Calculated properties

trigonal MoHfN2 [No. 164], +1.6% biaxial strain in the (11-20) plane by r2SCAN → lattice strain perpendicular to the (11-20) planes -1.115 %
hexagonal disodium peroxide [No. 189], -1.6% biaxial strain in the (11-20) plane by PBE → lattice strain perpendicular to the (11-20) planes 0.889 %
hexagonal Al3Ta2C4 [No. 194], -2% biaxial strain in the (11-20) plane by r2SCAN → lattice strain perpendicular to the (11-20) planes 1.431 %
rhombohedral CrW4 [No. 166], -1% biaxial strain in the (11-20) plane by PBE → lattice strain perpendicular to the (11-20) planes 0.849 %
WMo2N3 [P-6m2], -1% biaxial strain in the (11-20) plane by r2SCAN → lattice strain perpendicular to the (11-20) planes 0.752 %
trigonal CeOTe [No. 156], -0.8% biaxial strain in the (11-20) plane by PBE → lattice strain perpendicular to the (11-20) planes 0.621 %
hexagonal elemental tin [No. 194], +1.6% biaxial strain in the (11-20) plane by PBEsol → lattice strain perpendicular to the (11-20) planes -1.118 %
Mg2In2O5 [P63/mmc], -2% biaxial strain in the (11-20) plane by r2SCAN → lattice strain perpendicular to the (11-20) planes 2.248 %
Nb5N6 [P63/mcm], -1.5% biaxial strain in the (11-20) plane by LDA → lattice strain perpendicular to the (11-20) planes 1.061 %
wurtzite lithium fluoride [No. 186], -2% biaxial strain in the (11-20) plane by PBEsol → lattice strain perpendicular to the (11-20) planes 2.381 %
rhombohedral AlGaIn2O6 [No. 146], +0.5% biaxial strain in the (11-20) plane by PBEsol → lattice strain perpendicular to the (11-20) planes -0.422 %
δ-tungsten mononitride, -0.5% biaxial strain in the (11-20) plane by PBEsol → lattice strain perpendicular to the (11-20) planes 0.376 %